Au2 Ga1 Mn1 in Fm-3m
functional: PET-OMat-S (machine-learned potential)
VRH shear modulus G: 13.61 GPa
VRH-averaged elastic modulus E: 39.14 GPa
C11: 107.8 GPa
C12: 104.3 GPa
C44: 37.35 GPa
VRH Poisson's ratio: 0.438

F1 O1 Sr1 in C2/m
functional: SevenNet-0 (machine-learned potential)
VRH shear modulus G: 30.22 GPa
VRH-averaged elastic modulus E: 78.05 GPa
VRH Poisson's ratio: 0.291
longitudinal sound velocity v_l (polycrystalline): 4.942 km/s
transverse wave speed c_T in a polycrystalline solid: 2.682 km/s
Debye temperature (elastic): 352.4 K

Pd7 Ti1 in Fm-3m
functional: PET-OMat-S (machine-learned potential)
VRH shear modulus G: 55.72 GPa
VRH-averaged elastic modulus E: 150.3 GPa
C11: 207.3 GPa
C12: 144.3 GPa
C44: 81.61 GPa
VRH Poisson's ratio: 0.348

Ac1 K2 La1 Se4 in P2/m
functional: MACE-MPA-0 (machine-learned potential)
VRH shear modulus G: 17.51 GPa
VRH-averaged elastic modulus E: 44.03 GPa
VRH Poisson's ratio: 0.257
longitudinal sound velocity v_l (polycrystalline): 3.406 km/s
transverse wave speed c_T in a polycrystalline solid: 1.947 km/s
Debye temperature (elastic): 198.5 K

O8 Si1 Ti2 Zr1 in Cmmm
functional: DFT (PBEsol)
VRH shear modulus G: 118.4 GPa
VRH-averaged elastic modulus E: 303.1 GPa
VRH Poisson's ratio: 0.280
longitudinal sound velocity v_l (polycrystalline): 9.152 km/s
transverse wave speed c_T in a polycrystalline solid: 5.058 km/s

P1 Sc1 Se1 in I4/mmm
functional: PET-OMat-S (machine-learned potential)
VRH shear modulus G: 50.52 GPa
VRH-averaged elastic modulus E: 124.8 GPa
C11: 175.9 GPa
C12: 51.62 GPa
C13: 55.98 GPa
C33: 79.73 GPa

Nb1 S4 Y1 in C2/c
functional: MACE-MPA-0 (machine-learned potential)
VRH shear modulus G: 21.14 GPa
VRH-averaged elastic modulus E: 56.44 GPa
VRH Poisson's ratio: 0.335
longitudinal sound velocity v_l (polycrystalline): 4.672 km/s
transverse wave speed c_T in a polycrystalline solid: 2.328 km/s
Debye temperature (elastic): 277.6 K

Be2 Mg2 Se1 Te3 in P-4m2
functional: MACE-MPA-0+D3(BJ) (machine-learned potential)
VRH shear modulus G: 7.65 GPa
VRH-averaged elastic modulus E: 21.89 GPa
C11: 82.75 GPa
C12: 21.95 GPa
C13: 47.35 GPa
C33: 95.35 GPa

Hf2ZrPb3 in Cmmm
functional: PET-OMat-S (machine-learned potential)
VRH shear modulus G: 26.24 GPa
VRH-averaged elastic modulus E: 71.11 GPa
VRH Poisson's ratio: 0.355
longitudinal sound velocity v_l (polycrystalline): 3.077 km/s
transverse wave speed c_T in a polycrystalline solid: 1.459 km/s
Debye temperature (elastic): 169.4 K

Ru2CuAl3 in Cmmm
functional: PET-OMat-S (machine-learned potential)
VRH shear modulus G: 97.52 GPa
VRH-averaged elastic modulus E: 245.4 GPa
VRH Poisson's ratio: 0.258
longitudinal sound velocity v_l (polycrystalline): 6.467 km/s
transverse wave speed c_T in a polycrystalline solid: 3.691 km/s
Debye temperature (elastic): 514.1 K

eta-Ti3N2
functional: PET-OMat-S (machine-learned potential)
VRH shear modulus G: 88.71 GPa
VRH-averaged elastic modulus E: 230.3 GPa
C11: 365.5 GPa
C12: 87.01 GPa
C13: 116.0 GPa
C33: 339.1 GPa

Zr3PtCu2Al3 in P-62m
functional: EAM (force field)
remark: doubtful: it relaxed to a cell whose proportions differ from the given one's by over 8%
VRH shear modulus G: 20.88 GPa
VRH-averaged elastic modulus E: 58.98 GPa
C11: 142.6 GPa
C12: 108.9 GPa
C13: 100.4 GPa
C33: 117.1 GPa

InGa5P6 in P31m
functional: PET-OMAD-S (machine-learned potential)
VRH shear modulus G: 41.54 GPa
VRH-averaged elastic modulus E: 105.4 GPa
C11: 133.3 GPa
C12: 54.35 GPa
C13: 36.95 GPa
C33: 159.5 GPa

hexagonal close-packed strontium
functional: PET-OMAD-S (machine-learned potential)
VRH shear modulus G: 6.19 GPa
VRH-averaged elastic modulus E: 15.79 GPa
C11: 20.05 GPa
C12: 10.87 GPa
C13: 4.10 GPa
C33: 27.31 GPa
measured: Sr (fcc, Fm-3m): shear modulus 6.08 GPa (298 K, annealed), Young's modulus 16 GPa

elemental manganese in Fm-3m
functional: PET-OMAD-S (machine-learned potential)
VRH shear modulus G: 79.55 GPa
VRH-averaged elastic modulus E: 217.8 GPa
C11: 319.1 GPa
C12: 256.5 GPa
C44: 145.7 GPa
highest Γ-point phonon frequency of the simulation cell: 243.0 cm⁻¹
measured: Mn (I-43m): Young's modulus 196.13 GPa (298 K); Mn (complex cubic, I-43m): shear modulus 82.6 GPa (polycrystal)

Co4Ti3Ni in Im-3m
functional: PET-OMat-S (machine-learned potential)
VRH shear modulus G: 50.17 GPa
VRH-averaged elastic modulus E: 136.8 GPa
C11: 193.7 GPa
C12: 154.4 GPa
C44: 92.13 GPa
VRH Poisson's ratio: 0.364

Ag1 Mg6 Pt1 in I4/mmm
functional: PET-OMat-S (machine-learned potential)
VRH shear modulus G: 24.60 GPa
VRH-averaged elastic modulus E: 63.58 GPa
C11: 110.6 GPa
C12: 14.70 GPa
C13: 46.09 GPa
C33: 48.68 GPa

Ag4 As1 Bi1 K2 in Pmm2
functional: PET-MAD-S 1.6 (machine-learned potential)
VRH shear modulus G: 8.13 GPa
VRH-averaged elastic modulus E: 21.60 GPa
VRH Poisson's ratio: 0.329
longitudinal sound velocity v_l (polycrystalline): 2.320 km/s
transverse wave speed c_T in a polycrystalline solid: 1.173 km/s
Debye temperature (elastic): 129.1 K

Cd1 Hg4 Se3 Te2 in Imm2
functional: Stillinger-Weber (force field)
VRH shear modulus G: 17.93 GPa
VRH-averaged elastic modulus E: 47.76 GPa
VRH Poisson's ratio: 0.332
longitudinal sound velocity v_l (polycrystalline): 3.038 km/s
transverse wave speed c_T in a polycrystalline solid: 1.524 km/s
Debye temperature (elastic): 163.3 K

Mn3FeRu2Ni3Ga3 in Imm2
functional: PET-OMat-S (machine-learned potential)
VRH shear modulus G: 75.83 GPa
VRH-averaged elastic modulus E: 199.9 GPa
highest Γ-point phonon frequency of the simulation cell: 268.4 cm⁻¹
MnRuNiGa–MnFeNiGa mixing energy (F-43m endmembers as reference): -5.248 meV/atom
VRH Poisson's ratio: 0.318
longitudinal sound velocity v_l (polycrystalline): 5.663 km/s

As1 K1 Na2 in Pmmn
functional: DFT (PBEsol)
VRH shear modulus G: 9.84 GPa
VRH-averaged elastic modulus E: 24.44 GPa
highest Γ-point phonon frequency of the simulation cell: 213.2 cm⁻¹
VRH Poisson's ratio: 0.242
longitudinal sound velocity v_l (polycrystalline): 3.570 km/s
transverse wave speed c_T in a polycrystalline solid: 2.083 km/s

Cd1 Pb2 Sn1 Te4 in P2/m
functional: BEEF-vdW
VRH shear modulus G: 18.48 GPa
VRH-averaged elastic modulus E: 47.57 GPa
VRH Poisson's ratio: 0.287
longitudinal sound velocity v_l (polycrystalline): 2.965 km/s
transverse wave speed c_T in a polycrystalline solid: 1.621 km/s
Debye temperature (elastic): 165.9 K

Co1 Cu1 Pt2 in P4/mmm
functional: SevenNet-0 (machine-learned potential)
VRH shear modulus G: 52.01 GPa
VRH-averaged elastic modulus E: 142.0 GPa
C11: 274.5 GPa
C12: 122.0 GPa
C13: 143.0 GPa
C33: 223.7 GPa

Cu1 Sb2 in Pnnm
functional: PET-OMAD-S (machine-learned potential)
VRH shear modulus G: 20.82 GPa
VRH-averaged elastic modulus E: 57.36 GPa
VRH Poisson's ratio: 0.377
longitudinal sound velocity v_l (polycrystalline): 3.730 km/s
transverse wave speed c_T in a polycrystalline solid: 1.656 km/s
Debye temperature (elastic): 197.4 K

Al3 Cu1 Ir1 Ni1 in P4mm
functional: PET-OMat-S (machine-learned potential)
VRH shear modulus G: 76.39 GPa
VRH-averaged elastic modulus E: 197.7 GPa
C11: 239.4 GPa
C12: 119.3 GPa
C13: 131.9 GPa
C33: 198.3 GPa

N4 Ti1 V1 W2 in Pmm2
functional: MACE-MPA-0 (machine-learned potential)
VRH shear modulus G: 175.0 GPa
VRH-averaged elastic modulus E: 458.4 GPa
VRH Poisson's ratio: 0.309
longitudinal sound velocity v_l (polycrystalline): 7.475 km/s
transverse wave speed c_T in a polycrystalline solid: 3.927 km/s
Debye temperature (elastic): 616.1 K

Co1 Ir1 La1 Ti2 in Cmcm
functional: PET-OMat-S (machine-learned potential)
VRH shear modulus G: 25.10 GPa
VRH-averaged elastic modulus E: 69.97 GPa
highest Γ-point phonon frequency of the simulation cell: 299.5 cm⁻¹
LaTi2Ir2–LaTi2Co2 mixing energy (I4/mmm endmembers as reference): -6.121 meV/atom
VRH Poisson's ratio: 0.394
longitudinal sound velocity v_l (polycrystalline): 4.111 km/s

Au1 Cs1 Te3 in C2/c
functional: PET-OMat-S (machine-learned potential)
VRH shear modulus G: 6.22 GPa
VRH-averaged elastic modulus E: 15.79 GPa
highest Γ-point phonon frequency of the simulation cell: 176.8 cm⁻¹
VRH Poisson's ratio: 0.271
longitudinal sound velocity v_l (polycrystalline): 1.840 km/s
transverse wave speed c_T in a polycrystalline solid: 1.032 km/s

Pb1 S3 Te1 Zn3 in Pm
functional: DFT (PBEsol)
VRH shear modulus G: 17.29 GPa
VRH-averaged elastic modulus E: 46.68 GPa
highest Γ-point phonon frequency of the simulation cell: 316.4 cm⁻¹
VRH Poisson's ratio: 0.350
longitudinal sound velocity v_l (polycrystalline): 3.692 km/s
transverse wave speed c_T in a polycrystalline solid: 1.773 km/s

Cs1 N4 Rb1 V2 in F-43m
functional: PBEsol+SOC
VRH shear modulus G: 40.76 GPa
VRH-averaged elastic modulus E: 109.1 GPa
highest Γ-point phonon frequency of the simulation cell: 1055 cm⁻¹
VRH Poisson's ratio: 0.338
longitudinal sound velocity v_l (polycrystalline): 6.116 km/s
transverse wave speed c_T in a polycrystalline solid: 3.027 km/s

Bi1 Cd2 Cl1 I2 Mg1 in Pm
functional: MACE-MPA-0 (machine-learned potential)
VRH shear modulus G: 5.01 GPa
VRH-averaged elastic modulus E: 13.16 GPa
VRH Poisson's ratio: 0.313
longitudinal sound velocity v_l (polycrystalline): 2.044 km/s
transverse wave speed c_T in a polycrystalline solid: 1.066 km/s
Debye temperature (elastic): 103.7 K

Cd2 Mg1 O6 Zn3 in R3
functional: PET-OMat-S (machine-learned potential)
VRH shear modulus G: 32.60 GPa
VRH-averaged elastic modulus E: 88.76 GPa
C11: 151.9 GPa
C12: 85.28 GPa
C13: 81.53 GPa
C33: 161.5 GPa